| compound | symmetry | functional | atomic volume [Å3/atom] |
|---|---|---|---|
| Fe4Pt3Pd | Pmmm | HSE | 14.2 |